bilayer of GaSe-type Ga2SSe (S-Ga-Ga-Se from the bottom) on SnS2 in AbC AccA stacking, site order bottom to top, uppercase = anion, coherently strained layers by LDA (remark: not checked against measurements) -> vdW gap d<sub>vdW</sub> (atomic plane to atomic plane) 2.922 Å, out-of-plane potential difference (top minus bottom, in vacuum) 299.8 mV, interlayer shear frequency ω<sub>S</sub> in the rigid-layer model 17.7 cm-1, layer-breathing phonon frequency with the layers treated as rigid 31.2 cm-1
In<sub>2</sub>SSe (GaSe structure) bilayer, AbbA BccB, layers ordered S-In-In-Se then Se-In-In-S going up, stacking listed bottom to top, anions in uppercase by rev-vdW-DF2 (remark: not checked against measurements; sensitive to the choice of valence shells) -> vdW gap d<sub>vdW</sub> (atomic plane to atomic plane) 3.041 Å
bilayer WSSe with the S–S interface (Se–W–S/S–W–Se) and AbA BcB stacking, under +4% biaxial strain, stacking listed bottom to top, anions in uppercase by r2SCAN+rVV10 (remark: not checked against measurements) -> vdW gap d<sub>vdW</sub> (atomic plane to atomic plane) 3.041 Å, out-of-plane potential difference (top minus bottom, in vacuum) -74.4 mV, interlayer shear frequency ω<sub>S</sub> in the rigid-layer model 16.3 cm-1, layer-breathing phonon frequency with the layers treated as rigid 28.0 cm-1, energy spacing between the highest and second-highest valence bands at K 79 meV, average electrostatic potential at the top-layer atoms relative to the bottom-layer atoms -74.3 mV
bilayer of SnSSe (Se-Sn-S from the bottom) on PtSe<sub>2</sub> in AbC AcB stacking, site order bottom to top, uppercase = anion, coherently strained layers by r2SCAN+rVV10 (remark: not checked against measurements) -> vdW gap d<sub>vdW</sub> (atomic plane to atomic plane) 3.123 Å, out-of-plane potential difference (top minus bottom, in vacuum) -108.7 mV, interlayer shear frequency ω<sub>S</sub> in the rigid-layer model 14.3 cm-1, layer-breathing phonon frequency with the layers treated as rigid 25.0 cm-1, net number of electrons transferred per unit area from the lower layer to the upper layer -5.06 ×10¹² cm⁻²
AbC AcB antiparallel stacking of bilayer CdI<sub>2</sub>-type CaBr<sub>2</sub>, stacking listed bottom to top, anions in uppercase by LDA (remark: not checked against measurements) -> vdW gap d<sub>vdW</sub> (atomic plane to atomic plane) 2.982 Å, out-of-plane potential difference (top minus bottom, in vacuum) -41.4 mV, interlayer shear frequency ω<sub>S</sub> in the rigid-layer model 16.2 cm-1, layer-breathing phonon frequency with the layers treated as rigid 31.7 cm-1, average electrostatic potential at the top-layer atoms relative to the bottom-layer atoms -40.2 mV
bilayer of α-In2Se3-type Ga2Te3 (fourfold side down) on α-In2Se3-type Ga2Te3 (fourfold side up) in AcBbA AcCbA stacking, stacking listed bottom to top, anions in uppercase by LDA (remark: not checked against measurements; rough, as the gap is nearly or fully closed; a layer's own planes slip at some shifts, so it may keep its form only by symmetry) -> vdW gap d<sub>vdW</sub> (atomic plane to atomic plane) 4.168 Å
Ga<sub>2</sub>SeTe (GaSe structure) bilayer, AbbA BccB, layers ordered Te-Ga-Ga-Se then Se-Ga-Ga-Te going up, stacking listed bottom to top, anions in uppercase by r2SCAN+rVV10 (remark: not checked against measurements) -> vdW gap d<sub>vdW</sub> (atomic plane to atomic plane) 3.230 Å, out-of-plane potential difference (top minus bottom, in vacuum) -9.7 mV, interlayer shear frequency ω<sub>S</sub> in the rigid-layer model 13.2 cm-1, layer-breathing phonon frequency with the layers treated as rigid 22.9 cm-1, average electrostatic potential at the top-layer atoms relative to the bottom-layer atoms -11.3 mV, net number of electrons transferred per unit area from the lower layer to the upper layer 0.62 ×10¹² cm⁻²
In<sub>2</sub>SeTe (GaSe structure) bilayer, AbbA BccB, layers ordered Se-In-In-Te then Te-In-In-Se going up, stacking listed bottom to top, anions in uppercase by rev-vdW-DF2 (remark: not checked against measurements; sensitive to the choice of valence shells) -> vdW gap d<sub>vdW</sub> (atomic plane to atomic plane) 3.284 Å
a bilayer of H-WSeTe (Se-W-Te from the bottom) in AbA CaC stacking, sites lettered from the bottom, anions in capitals by r2SCAN+rVV10 -> vdW gap d<sub>vdW</sub> (atomic plane to atomic plane) 3.456 Å, interlayer shear frequency ω<sub>S</sub> in the rigid-layer model 12.1 cm-1, layer-breathing phonon frequency with the layers treated as rigid 22.8 cm-1
anti-aligned MgI<sub>2</sub> bilayer in the AbC AcB registry, stacking listed bottom to top, anions in uppercase by rev-vdW-DF2 (remark: not checked against measurements; sensitive to the choice of valence shells) -> vdW gap d<sub>vdW</sub> (atomic plane to atomic plane) 3.509 Å
a bilayer of ZrSSe (Se-Zr-S from the bottom) on SnS2 in AbC AbC stacking, sites lettered from the bottom, anions in capitals, strained to a common lattice by r2SCAN+rVV10 (remark: not checked against measurements) -> vdW gap d<sub>vdW</sub> (atomic plane to atomic plane) 3.044 Å, out-of-plane potential difference (top minus bottom, in vacuum) 53.7 mV, interlayer shear frequency ω<sub>S</sub> in the rigid-layer model 19.3 cm-1, layer-breathing phonon frequency with the layers treated as rigid 33.1 cm-1, net number of electrons transferred per unit area from the lower layer to the upper layer -1.17 ×10¹² cm⁻²
bilayer of MoSiGeN4 (N-Ge-N-Mo-N-Si-N from the bottom) on WSi2N4 in AbBcBbA BcCaCcB stacking, site order bottom to top, uppercase = anion, coherently strained layers by optB86b-vdW (remark: not checked against measurements) -> vdW gap d<sub>vdW</sub> (atomic plane to atomic plane) 2.915 Å, out-of-plane potential difference (top minus bottom, in vacuum) 692.6 mV, interlayer shear frequency ω<sub>S</sub> in the rigid-layer model 16.6 cm-1, layer-breathing phonon frequency with the layers treated as rigid 28.5 cm-1